First-principles data

Calculations on an yttrium-on-hafnium substitution next to hydrogen in an interstitial position (Y_Hf–H_i) in m-hafnium(IV) oxide (charge +1, spin 1/2, about C1 symmetry, nucleus: O with 3 Hf at 2.06 to 2.16 Å, 2.64 Å from the atom with the most spin) with r2SCAN on HSE06 geometries yield a ¹⁷O quadrupole coupling constant of -1.72 MHz and a spin density integrated over the atom's Voronoi cell of 0.110 electrons.
With HSE06 on r2SCAN+rVV10 geometries, we obtain for ZrO2 (polar orthorhombic, No. 29) doped with V on 3.12% of cation sites and N on 1.56% of anion sites (zero stress, single Zr31VO63N SQS, lowest-energy unconstrained switching path found, 32 f.u. reversed) (remark: not checked against measurements) a polarization reversal barrier of 29.4 meV per formula unit.
Calculations on Al_Si near the Si3N4/Al0.25Ga0.75N polar-face interfaces (a-Si3N4, 2.6 Å from interface 1 on metal-polar Al0.25Ga0.75N(0001), site with 4 N neighbours) with HSE06 (remark: one site in one model; the defect moves or rebonds away from this site) yield a total spin magnetic moment (q = 0) of 1 μ_B, a shortest bond distance from the Al atom, to a neighbouring N, charge state 0 of 1.719 Å, a partial charge of the aluminum atom from intrinsic atomic orbitals, charge state 0 of 1.12 e and a largest atomic Hirshfeld spin population, on N, charge state 0 of 0.56 μ_B.
Calculations on an F atom (in FN; bonded to N) of reacted NF3 (split into FN (on Cu) and 2 × F (on Cu)) on bare Cu(100) (coverage 0.99 per nm²) with PBEsol ΔSCF on r2SCAN+rVV10 geometries (remark: its lab check passed, but had no case like this; other products may be lower) yield a F 1s binding energy (referenced to the Fermi level, calibrated to one measured line) of 683.73 eV.
Calculations on gaseous VCl3(NEt2) (name: trichloro(diethylamido)vanadium) with ωB97X-D3(BJ) yield an energy of zero-point vibrations of 3.940 eV.
Calculations on Sb replacing Si at the coincidence heterointerface of the tetragonal polymorph of MoSi2, (110) face, and the N-terminated (0001) face of WC-prototype TaN (area per solute 0.71 nm², supercell with 4:9 surface cells, rotation angle 0.1°, in-plane strains in TaN of 2.8% and 2.5%) with PBEsol (remark: the same calculation in r2SCAN missed its lab check; an idealized interface, with no sites tried inside the TaN; the fracture surfaces are metastable) yield a ΔW_sep per solute atom (Rice-Wang), solute on the TaN fracture surface, negative for embrittlement of -1.04 eV.
Calculations on a free-standing (100) film of 6 cation layers cut from polar orthorhombic (Pca21) HfO2 (polar axis c, 1×2 cell, bare, doped with 1 Ca for Hf and 1 O vacancy per 51 Å² cell, dopants in the outermost cation layer) with r2SCAN on r2SCAN+rVV10 geometries (remark: not checked against measurements; the doped film is only metastable) yield a solution energy per calcium atom from rock-salt CaO, releasing monoclinic HfO2 of -0.121 eV per Ca and a doping-induced change in the vacuum level difference (dopant-side surface minus opposite surface) of -0.90 eV.
Calculations on a palladium-on-aluminum substitution (Pd_Al) in 2H-aluminium nitride (charge -1, spin 1, about Cs symmetry, nucleus: Al with 4 N at 1.89 to 1.91 Å, 4.94 Å from the atom with the most spin) with HSE06 (remark: the isotropic part lacks core polarization) yield a principal ²⁷Al hyperfine coupling of smallest magnitude of 4.48 MHz, a principal ²⁷Al hyperfine coupling of second-largest magnitude of 4.50 MHz and a largest-magnitude principal value of the ²⁷Al hyperfine tensor of 6.51 MHz.
Calculations on zirconium(III) nitride in Fm-3m, cubic (sheared along [100] on (001), cell otherwise free to relax) with r2SCAN yield a strain energy at 21% shear strain of 216.6 meV atom⁻¹, a strain energy at 24.5% shear strain of 291.6 meV atom⁻¹, a strain energy at 28% shear strain of 372.9 meV atom⁻¹, a strain energy at 30.4% shear strain of 430.2 meV atom⁻¹, a strain energy at 31.5% shear strain of 458.3 meV atom⁻¹ and a strain energy at 33.2% shear strain of 501.1 meV atom⁻¹.
With ωB97X-D3(BJ), we obtain for the gas-phase ligand exchange Ti(CH3)2Cp2 + SiH2Cl2 → Ti(CH3)Cp2Cl + SiH2ClCH3 a Ti–C interatomic distance for the bond that reacts in the first reactant of 2.14 Å, a Mayer bond order of the reacting Ti-C bond in the first reactant of 1.11, a Hirshfeld charge q_Ti in reactant 1 of 0.34 e, a bond distance d(Si–Cl) (reactant 2, reacting bond) of 2.04 Å, a Mayer bond order (MBO) of the reactive Si–Cl bond in the second reactant of 1.18 and a Hirshfeld atomic charge q(Si) in the second reactant of 0.35 e.
With HSE06 on r2SCAN geometries, we obtain for an In atom (bonded to 6 O; 3.44 Å from the defect) at an O vacancy holding one H (charge +1; as H on metal; the missing O was bonded to 1 In and 2 Ga; nearest metals Ga at 1.9 Å, Ga at 2.2 Å, In at 2.8 Å, In at 3.4 Å and In at 3.5 Å) in amorphous phase of In-Ga-Zn-O with 3:1:1 cation stoichiometry (remark: such values missed their lab check, which had only other elements; a learned potential made the glass) a C_Q(¹¹⁵In) of -315 MHz.
With harmonic transition-state theory on RPBE//rev-vdW-DF2, we obtain for the reaction CoCp2* → Co(cyclo[CCHCHCHCH])(Cp)* + H* on Co/Si-terminated CoSi(100) precovered with 2.6 N(CH3)2 per nm² (1.56 nm² cell) (remark: may be too fast, as any rise to the separated fragments isn't counted; the reactant is unbound in this method, so this means little) a 200 °C forward rate constant, log10(k/s⁻¹) of 7.7, a 300 °C forward rate constant, log10(k/s⁻¹) of 8.5 and a 400 °C forward rate constant, log10(k/s⁻¹) of 9.1.
Calculations on NH2* on Cl-precovered Mo(321), 7.2 Cl nm⁻² (lateral cell area: 1.11 nm²) with rev-vdW-DF2 (remark: this method missed its lab check on clean surfaces) yield a formation energy (reference species: NH3(g), H2(g)) of -1.28 eV and a change in adsorbate binding energy from the clean surface (positive = weakened, negative = strengthened) of 0.44 eV.
With RPBE, we obtain for tungsten on a lattice site (W_Fe) in alpha-elemental iron a m_loc (solute) of -0.6 μ_B and a total magnetization change on defect formation of -2.7 μ_B.
Calculations on the reaction O-H* + O-Sn(NMe2)3* → (O)2Sn(NMe2)2* + HNMe2 (later ligand exchange; following O-H* + Sn(NMe2)4 → O-Sn(NMe2)3* + HNMe2; the grafted Sn is bonded to one O of the surface) on (101) face of α-cristobalite (SiO2) bearing 4.9 single silanols (≡Si–OH) per square nanometre (lateral cell size 1.63 nm²) with r2SCAN+rVV10 yield an ε_HOMO of the starting slab relative to the vacuum level of -5.10 eV, an E_LUMO of the slab vs. vacuum (before the step) of -1.63 eV, a vacuum-referenced highest occupied level of the reacted slab once any volatile product has desorbed of -5.47 eV and an E_LUMO of the reacted slab vs. vacuum (any gas-phase product removed) of -2.11 eV.
With optB88-vdW on rev-vdW-DF2 geometries, we obtain for an ordered monolayer of the phosphonic acid C12H24F3O3P (R-PO(OH)2 → RPO3H* + ½ H2, R = 12,12,12-trifluorododecyl) on clean Ni(111) (surface density 3.85 molecules per nm², 1 in each cell) (remark: not checked against measurements) a reaction energy per molecule relative to the uncoated surface and gas-phase molecules (negative = favorable) of -2.87 eV.
Calculations on an In atom (bonded to 6 O; 3.90 Å from the defect) at an O vacancy holding one H (charge -1; as H on metal; the missing O was bonded to 1 Ga and 3 Zn; nearest metals Ga at 1.8 Å, Zn at 1.9 Å, Zn at 2.5 Å, Zn at 2.9 Å and Zn at 3.3 Å) in amorphous In-Ga-Zn oxide (In:Ga:Zn = 2:1:3) with HSE06 on r2SCAN geometries (remark: such values missed their lab check, which had only other elements; a learned potential made the glass; it may ionize in a larger cell; metals trap two of the electrons, and in HSE06 such forms are almost never as stable as charge +1) yield a C_Q(¹¹⁵In) of -371 MHz.
With HSE06-D3(BJ)//r2SCAN+rVV10, we obtain for the reaction Hf(OH)3* + F* → Hf vacancy + HfF(OH)3(g) at a top Hf atom (originally bonded to 6 F) on HfF4(100) (A = 1.52 nm² per surface cell) (remark: not checked against measurements) an energy required for desorption of the etch product of 4.03 eV.
Calculations on an osmium-on-silicon substitution (Os_Si) in 4H-carborundum in P63mc, hexagonal (4H polytype, charge +1, spin 1/2, on the quasi-cubic site of Si, about Cs symmetry, nucleus: Os with 4 C at 1.95 to 1.98 Å, part of the defect and with the most spin) with PBEsol on HSE06 geometries (remark: transition-metal guests' couplings missed their lab check; much of the isotropic part may be the PAW potential's error; the PAW potential made test molecules' isotropic parts too large; the orbital term is left out, and may be large; the isotropic part lacks core polarization) yield an A_iso(¹⁸⁹Os) of -110 MHz.
With r2SCAN, we obtain for a platinum-on-boron substitution (Pt_B) in titanium diboride in P6/mmm, hexagonal (Δμi ≤ 0 and vacancy E_f ≥ 0 as the only bounds on the rich limits, no limits from other compounds) (remark: not checked against measurements; may not be converged with the cell's size) a solution energy of Pt under Ti-rich conditions, relative to bulk Pt of 3.80 eV and a solution energy of Pt under B-rich conditions, relative to bulk Pt of 5.49 eV.
With B3LYP-D4/C-PCM, we obtain for the first TS of Si-N bond scission by the HF2⁻ ion in aqueous solution (Si(OH)3-NH2 cluster model of silicon nitride) (6 further explicit waters, etchant at 1 mol/L, associative path; at this point: Si-F forms) a silicon–nitrogen separation along the bond to the leaving group of 1.854 Å, an imag. freq. (abs. value) of 114 cm^-1, an internuclear distance of the nascent Si–F bond of 2.453 Å and an angle between the forming bond and the leaving-group bond of 172 deg.
With r2SCAN with HSE06 band edges + a hydrogenic model with r2SCAN's band mass, we obtain for a beryllium-on-gallium substitution (Be_Ga) in zinc blende gallium monophosphide (under the most favourable growth conditions for the dopant, Δμ_Be = -0.23 eV and Δμ_Ga = -0.56 eV relative to the elemental phases) (remark: not checked against measurements) a charge-state 0 formation energy (EF at the VB maximum) of 0.89 eV.
With r2SCAN-D4//rev-vdW-DF2, we obtain for solid Al(C14H23N2O2)(Me)2 (C14H23N2O2 has SMILES CC(C1=NC(C(C)C)CO1)=C1[N-]C(C(C)C)CO1) (crystal of discrete molecules, P212121, 8 f.u. per primitive cell) (remark: the same calculation in rev-vdW-DF2 missed its lab check on differences between like compounds) a static sublimation energy without vibrational contributions of 107.0 kJ mol⁻¹, a ΔH_subl at 298 K (est., static energy less 2RT) of 102.1 kJ mol⁻¹ and a ΔE_disp (D4 part of the static sublimation energy) of 70.5 kJ mol⁻¹.
With rev-vdW-DF2, we obtain for a single Ta adatom on monolayer MoSe2 (prior to any reaction with the substrate) (remark: the same calculation in r2SCAN+rVV10 missed its lab check; rests on an intact structure that is metastable against reacting with the surface) an adatom adsorption energy vs. free atom, sign chosen so that positive means bound of 2.33 eV.